[r2SCAN on HSE06 geometries] rutile SnO₂ (P4₂/mnm), N_{O}–N_{O} pair, charge +2, spin 1, about C1 symmetry, nucleus: Sn with 6 O at 2.04 to 2.07 Å, 4.58 Å from the atom with the most spin (remark: the isotropic part lacks core polarization): isotropic component of the tin-119 hyperfine tensor = 15.7 MHz, A_dip(¹¹⁹Sn) (A∥ = A_iso + 2A_dip) = 0.48 MHz